crystal & system & functional & remark & result \\
\hline
oxygen vacancy near the a-HfO2/a-SiO2 interface (model 2) & 5.3 Å into the amorphous SiO2 from interface 1, total charge 0, reaction: Si-Si + H2O → Si-OH + H-Si & r2SCAN+rVV10 & one path at one site in one model; not checked against measurements & relative energy of the initial state (zero: separated neutral site and H2O gas molecule) -0.50 eV; ETS relative to neutral site + H2O(g) 0.48 eV; energy of the reaction-path end point relative to the neutral site and H2O at infinite separation -2.31 eV \\
regular near-interface Zr-O bond for (100)-oriented orthorhombic Hf0.5Zr0.5O2 on amorphous SiO2 & 0.6 Å into the orthorhombic Hf0.5Zr0.5O2 from interface 1, total charge 0, reaction: Zr-O + H2O → Zr-OH + H-O & DFT-r2SCAN & one path at one site in one model; not checked against measurements & relative energy of the initial state (zero: separated neutral site and H2O gas molecule) -0.05 eV; energy of the reaction-path end point relative to the neutral site and H2O at infinite separation -0.42 eV \\
O vacancy near the interface of SiO2 on polar 4H-SiC surfaces & 2.6 Å into the amorphous SiO2 from interface 2, the C face, (000-1), of 4H-SiC against SiO2, total charge 0, reaction: Si-Si + H2O → Si-OH + H-Si & HISS & one path at one site in one model; an end point may not be fully relaxed; the reactants have a lower arrangement; not checked against measurements & relative energy of the initial state (zero: separated neutral site and H2O gas molecule) 0.08 eV \\
O vacancy in the vicinity of the a-SiO2/a-La2O3 interface & 1.2 Å into the amorphous SiO2 from interface 1, total charge 0, reaction: Si-Si + H2O → Si-OH + H-Si & r2SCAN+rVV10 & one path at one site in one model; the reactants have a lower arrangement; not checked against measurements & relative energy of the initial state (zero: separated neutral site and H2O gas molecule) -0.47 eV \\